First-principles data

| Crystal | Symmetry | System | Theory | Shear stress [GPa] |
|---|---|---|---|---|
| ordered Hf0.25Ti0.75O2 | P-4m2 | strained +2.25% in shear between [110] and [001] | GFN1-xTB (tight binding) | 1.355 |
| In4SbBi3 | Pmma | strained +6.75% in shear between [100] and [001] | WC | 1.117 |